Computed values

MgBeTe2 (space group Pmn2_1) by r2SCAN+rVV10 and r2SCAN (remark: signs depend on the cell's orientation) → piezoelectric strain coefficient (d15) -1.0 pC/N, piezoelectric strain coefficient (d24) 0.8 pC/N, piezoelectric strain coefficient (d31) 0.8 pC/N, piezoelectric strain coefficient (d32) 0.9 pC/N, piezoelectric strain coefficient (d33) -2.4 pC/N
ordered SnSe1.5S0.5 (space group Pm) by r2SCAN+rVV10 and r2SCAN (remark: signs depend on the cell's orientation) → piezoelectric strain coefficient (d31) -0.1 pC/N, piezoelectric strain coefficient (d32) -0.9 pC/N, piezoelectric strain coefficient (d33) 0.8 pC/N, piezoelectric strain coefficient (d35) -2.7 pC/N